Within r²SCAN + T-matrix and Boltzmann transport, S substituting for O (SO) in monoclinic gallia (3-coordinated O site shared by two Ga octahedra, 1×10²⁰ uncharged defects per cm³, orientational average) (remark: this method missed its lab check; probably a little high, from the phonon mesh) is found to have a suppression of the phonon thermal conductivity at room temperature of 7.2 % and a defect-induced thermal resistivity at room temperature of 4.1 m K/kW. Within HSE06 (relaxed in HSE06), self-trapped holes (a peroxide at charge +2) in amorphous In-Ga-Zn oxide (In:Ga:Zn = 1:3:2) (remark: a learned potential made the glass; not checked against measurements, and a related check on crystals missed) is found to have a (+2/0) transition level standard deviation over sites at the upper edge of the valence band of 0.17 eV, a (+2/+1) transition level standard deviation over sites at the upper edge of the valence band of 0.20 eV, a (+1/0) transition level standard deviation over sites at the upper edge of the valence band of 0.22 eV, a standard deviation of the (+2/0) charge transition level above the VBM, across sites at the top of the valence band of 0.17 eV, a standard deviation of the (+2/+1) charge transition level above the VBM, across sites at the top of the valence band of 0.21 eV and a standard deviation of the (+1/0) charge transition level above the VBM, across sites at the top of the valence band of 0.22 eV. The etch step *NbF4 + *F → NbF5(g) (the Nb is an adatom, and takes F from the terrace) on Nb(110) with 3.3 F per nm² on its terrace (1.23 nm² cell) was studied in r²SCAN+rVV10, where its zero-point vibrational energy correction to the reaction energy, final state the separated products equals -0.01 eV. A Zn atom (bonded to 4 O; 3.65 Å from the defect) at interstitial H (charge -1; as H on metal; nearest metals Zn at 1.7 Å, Zn at 1.7 Å, In at 2.8 Å, Ga at 3.0 Å and Zn at 3.4 Å) in amorphous In-Ga-Zn oxide (In:Ga:Zn = 1:1:4) was studied in HSE06 on r²SCAN geometries (remark: such values missed their lab check; a learned potential made the glass; usually not the lowest form at this charge; the sign means little, as η is near 1), where its C_Q (e²qQ/h) of ⁶⁷Zn equals -16.8 MHz. Co on Hf's site in monoclinic HfO2 in P21/c (charge -2, spin 3/2, about C1 symmetry, nucleus: O with 2 Hf at 1.98 to 2.00 Å and 1 Co at 2.16 Å, 2.16 Å from the atom with the most spin) was studied in r²SCAN on HSE06 geometries, where its ¹⁷O quadrupole coupling constant equals -0.40 MHz and its ∫(ρ↑ − ρ↓) dV over the atom's Voronoi cell equals 0.049 electrons. Within r²SCAN+rVV10, a surface Si atom (bonded to 3 Si, and to Si of the adsorbate; 0.1 Å above the adsorbate-free surface's top heavy atom) beside the adsorbed product of the step Si-H* + SiMe3(NMe2) → Si-SiMe3* + HNMe2 on Si(111) with a full monolayer of H, one bound to each top Si atom (adsorbed at an areal density of 0.87/nm²) (remark: the product may have lower forms) is found to have a length of the Si–Si bond of 2.36 Å and a d(Si_surf–Si_ads) of 2.39 Å. Within transition-state theory on r²SCAN+rVV10, the reaction O-Sn(NMe2)3* + H2O → O-Sn(NMe2)2(OH)* + HNMe2 (co-reactant's ligand exchange; following O-H* + Sn(NMe2)4 → O-Sn(NMe2)3* + HNMe2; the grafted Sn is bonded to one O and one OH of the surface) on hydroxylated rutile SnO2(110), with 4.7 terminal OH and 4.7 bridging OH per nm² (1.29 nm² cell) (remark: this method missed its lab check on barriers; a barrierless path may exist; a lower path may exist; sensitive to the slab's thickness) is found to have a log10 of the rate constant in s⁻¹ from the adsorbed state at 300 °C of 6.2 and a log10 of the rate constant in s⁻¹ from the adsorbed state at 400 °C of 7.2. Within PBE0-D3(BJ) on r²SCAN+rVV10 geometries, the reaction Si-N + HCl → Si-Cl + H-N of one molecule with one Si-N bond in amorphous SiOCN (hydrogen content 11 at.%, cell composition Si40O40N18C10H14) (a 1.74 Å bond chosen as representative, with 3 O and 1 N on the attacked Si and 1 H and 2 Si on the leaving N, whose other bonds make 107° and 139° with it) (remark: barely checked against measurements; the glass is a bond-switching model; probably about 0.2 eV too low, to judge by coupled cluster on molecules; the attacked bond doesn't fully break) is found to have an energy of the activated complex relative to the free gas and the bare glass of 1.48 eV and an energy barrier relative to the most stable pre-reaction complex at the bond of 1.99 eV. the gas-phase protolysis SiH2I2 + CH3OH → SiH2IOCH3 + HI was studied in CCSD(T)//ωB97X-D3(BJ) (remark: the same calculation in ωB97M-V missed its lab check on activation energies; a lower saddle may exist; its basis overbinds saddles with such heavy atoms, so the barrier is probably too low), where its activation enthalpy ΔH‡ at 298 K for the singlet pathway from isolated reactants equals 47.9 kJ/mol. Within transition-state theory on ωB97M-V//r²SCAN+rVV10, the reaction [C2H3O2]* + Hf(NO3)4 → NO3* + [C2H3O2]Hf(NO3)3 at a full inhibitor layer of acetic acid (bound by AcOH + OH* → C2H3O2* + H2O; 3.4 per nm²) on amorphous SiO2 film surface with an areal OH density of 4.1/nm² (1.45 nm² supercell, gas pressure 10 Pa) (remark: not checked against measurements; an unconfirmed saddle; one patch of a glass that a learned potential made; the slab has a lower form; with estimated vibrations) is found to have a log10(k/s⁻¹) from the adsorbed state at 250 °C of -4.8. Within hybrid DFT (HSE06), an O monovacancy (VO) in rhombohedral lanthanum aluminum oxide (energetically preferred configuration in each charge state) (remark: rough, as the host's stress is far from linear; the supercell may bias an open shell's anisotropy; not checked against measurements) is found to have a formation energy relative to the unstrained crystal at -1.5% hydrostatic volume strain, charge +1, Fermi energy at the valence band edge of -16 meV, a formation energy relative to the unstrained crystal at +1.5% hydrostatic volume strain, charge +1, Fermi energy at the valence band edge of 8 meV, a strain-induced shift in formation energy under +2% in-plane biaxial strain on (001), q = +1, E_F = E_VBM of 90 meV, a formation enthalpy change of the defect in charge state +1 with uniaxial loading along [100] to -1% strain, preferred orientation, Fermi energy at the valence-band edge of 66 meV and a formation enthalpy change of the defect in charge state +1 with uniaxial loading along [100] to +1% strain, preferred orientation, Fermi energy at the valence-band edge of 31 meV. Within scalar-relativistic Hartree-Fock, an isolated pair of neutral Cl and La atoms (lowest electronic state found, relative to the separate atoms) (remark: not checked against measurements) is found to have an interaction energy at a separation of 0.25 Å of 9865.1 eV, an interaction energy at a separation of 0.3 Å of 6459.3 eV, an interaction energy at a separation of 0.35 Å of 4347.8 eV, an interaction energy at a separation of 0.4 Å of 3054.5 eV, an interaction energy at a separation of 0.45 Å of 2223.4 eV and an interaction energy at a separation of 0.5 Å of 1663.5 eV.